Computed values

Task: estimate the RPBE//rev-vdW-DF2 result for decomposition of adsorbed CH<sub>3</sub>CH to adsorbed CH<sub>3</sub> and adsorbed CH on Al/Ru-terminated RuAl(110) (remark: not checked against measurements).
Answer: surface reaction energy ΔE, each adsorbate in its own cell -0.18 eV

Q: What does rev-vdW-DF2 give for the reaction Ru(dmpd)2* + O* → Ru(dmpd)* + CH3C(CH2)CHC(CH3)CH2O* on Ru(0001) (dmpd: 2,4-dimethylpentadienyl) (remark: this method puts whole depositions too far uphill)?
A: The surface reaction energy ΔE, each adsorbate in its own cell is -1.88 eV.

Task: estimate the r²SCAN on r²SCAN+rVV10 geometries result for the reaction La-O + HBr → La-Br + H-O of one molecule with one La-O bond in La<sub>2</sub>Si<sub>2</sub>O<sub>7</sub> glass (one 2.64 Å bond screened for low product energy, nearest neighbours 9 O for the attacked La and 3 La for the leaving O, whose remaining bonds lie 95° and 138° from this one) (remark: the same calculation in r2SCAN+rVV10 missed its lab check on reaction energies; a learned potential made the glass; other bonds change too; the search is unsure in glasses with a metal; the molecule falls apart with no barrier; the attacked bond doesn't fully break).
Answer: Δ<sub>r</sub>E relative to the infinitely separated molecule and glass, negative if exoergic -1.54 eV

Task: estimate the RPBE//rev-vdW-DF2 result for the reaction AlH(N(CH3)2)* → Al(N(CH3)2)* + H* on Al/Cu-terminated θ-CuAl2(101) (remark: this method puts whole depositions too far uphill).
Answer: surface reaction energy ΔE, each adsorbate in its own cell -0.11 eV

Task: estimate the optB88-vdW//rev-vdW-DF2 result for the elementary step H<sub>2</sub>* → 2H* on Rh(111) in the presence of 4.0 CHC* per nm² (A = 1.01 nm²) (remark: not checked against measurements; the surface itself rearranges; an adsorbed state may be short-lived).
Answer: surface reaction energy ΔE, each adsorbate in its own cell -0.76 eV

Q: What does r²SCAN+rVV10//rev-vdW-DF2 give for the dissociation of adsorbed Si<sub>3</sub>H<sub>8</sub> into adsorbed SiH<sub>3</sub>SiH<sub>2</sub> and SiH<sub>3</sub> on Si-terminated TaSi<sub>2</sub>(10-12) with 6.5 preadsorbed I atoms per nm² (A = 1.53 nm²) (remark: not checked against measurements; the surface itself rearranges; an adsorbed state may be short-lived; it may split as it lands; the layer rearranges into a higher form than its reference, and a lower one may exist; the search may have missed a lower arrangement of the layer)?
A: The surface reaction energy ΔE, each adsorbate in its own cell is 1.57 eV.

Q: What does optB88-vdW//rev-vdW-DF2 give for the reaction Ir(EtCp)* → Ir* + (EtCp)* on Ir(100) (remark: this method puts whole depositions too far uphill)?
A: The surface reaction energy ΔE, each adsorbate in its own cell is 0.02 eV.

Task: estimate the r²SCAN+rVV10//rev-vdW-DF2 result for the elementary step CHC* → C2* + H* over Al/Rh-terminated RhAl(110) with 15.8 Al adatoms per nm² (A = 1.01 nm²) (remark: not checked against measurements; the surface itself rearranges; an adsorbed state may be short-lived).
Answer: surface reaction energy ΔE, each adsorbate in its own cell 0.67 eV

Task: estimate the r²SCAN+rVV10//rev-vdW-DF2 result for SiH<sub>2</sub>I<sub>2</sub>* dissociation to SiHI<sub>2</sub>* and H* on the Ni/Si-terminated NiSi(111) surface at a preadsorbed CO coverage of 8.6 nm⁻² (A = 1.16 nm²) (remark: not checked against measurements; the surface itself rearranges; it may split as it lands; the layer rearranges into a higher form than its reference, and a lower one may exist).
Answer: surface reaction energy ΔE, each adsorbate in its own cell 0.56 eV

Task: estimate the RPBE//rev-vdW-DF2 result for Cl atom transfer from adsorbed AlHCl<sub>2</sub> to the Al-terminated NiAl(100) surface, leaving AlHCl* (remark: this method puts whole depositions too far uphill).
Answer: surface reaction energy ΔE, each adsorbate in its own cell -0.47 eV

Q: What does optB88-vdW//rev-vdW-DF2 give for the elementary step AlBr<sub>3</sub>* → AlBr<sub>2</sub>* + Br* on D0₂₃-type ZrAl<sub>3</sub>(110) with Al termination (remark: this method puts whole depositions too far uphill)?
A: The surface reaction energy ΔE, each adsorbate in its own cell is -0.11 eV.

Task: estimate the HSE06-D3(BJ)//r²SCAN+rVV10 with a ωB97M-V cluster correction result for the etch step (*O)2(*S)SiF + HF(g) + NH3(g) → (*O)2SiF2 + *SH + NH3(g) (HF breaking the Si-S back bond, with NH3 as the proton's relay; S in place of one of the site's O neighbours) on α-cristobalite SiO2(101) with 4.9 single silanols per nm² (1.63 nm² cell) (remark: not checked against measurements).
Answer: E(separated products) − E(separated reactants) -0.13 eV, reaction energy ΔE<sub>r</sub> (free reactants to adsorbed products, desorption excluded) -0.87 eV and desorption energy of the gas-phase product 0.75 eV

Q: What does RPBE//rev-vdW-DF2 give for Co(CH<sub>2</sub>CHCH<sub>2</sub>)(CO)<sub>3</sub>(a) → Co(CO)<sub>3</sub>(a) + CH<sub>2</sub>CHCH<sub>2</sub>(a) on the cobalt (0001) surface (remark: this method puts whole depositions too far uphill; a ligand is bound by another atom than usual)?
A: The surface reaction energy ΔE, each adsorbate in its own cell is -0.43 eV.

Q: What does rev-vdW-DF2 give for F atom transfer from adsorbed CH<sub>3</sub>F to the Al-terminated Ni<sub>2</sub>Al<sub>3</sub>(10-11) surface, leaving CH<sub>3</sub>* (remark: not checked against measurements)?
A: The surface reaction energy ΔE, each adsorbate in its own cell is -3.02 eV.

Task: estimate the RPBE//rev-vdW-DF2 result for the reaction SiHC(CH3)(NCH3)2* → Me-amd* + SiH* on Ni(111) (Me-amd: N,N'-dimethylacetamidinate) (remark: not checked against measurements).
Answer: surface reaction energy ΔE, each adsorbate in its own cell -1.81 eV

Task: estimate the r²SCAN on r²SCAN+rVV10 geometries result for the reaction Si-H + HBr → Si-Br + H2 of one molecule with one Si-H bond in hydrogenated amorphous silicon carbide (SiC:H) with 42% H (modelled as Si40C44H60) (at one 1.48 Å bond picked as typical, with the attacked Si bonded to 1 H, 1 C and 2 Si, and the leaving H to 1 Si) (remark: the same calculation in r2SCAN+rVV10 missed its lab check on reaction energies; the glass is a bond-switching model; includes a lasting rearrangement of the glass).
Answer: energy change on reaction (starting from the free gas and the empty glass, by-product lost to the gas phase, negative if energetically favoured) 0.29 eV